Computed values

The point defect $\mathrm{Pd_{Pt}}$ (next to 4 Mo and 8 W) in ordered W$_{1.5}$Mo$_{1.5}$Pt (space group P4mm) (1-in-8 replacement) was studied in HSE (remark: doubtful: it includes the strain energy of another functional's geometry), where its substitution energy equals 0.92 eV.
The point defect $\mathrm{N_{C}}$ in ordered Nb$_2$CSi$_{0.5}$Ge$_{0.5}$ (space group P-6m2) (1-in-8 replacement) was studied in OFR2 (remark: doubtful: it includes the strain energy of another functional's geometry), where its substitution energy equals -0.85 eV.
The point defect $\mathrm{Pb_{Ga}}$ in Ga$_2$RuHf$_6$ (space group P-62m) (1-in-6 replacement) was studied in BLYP (remark: doubtful: it includes the strain energy of another functional's geometry), where its substitution energy equals 0.94 eV.
Within PET-OMat-S (machine-learned potential), the point defect $\mathrm{Y_{Ba}}$ in Pt$_2$IrBa$_6$ (space group R-3) (1-in-24 replacement) is found to have a substitution energy of -0.30 eV.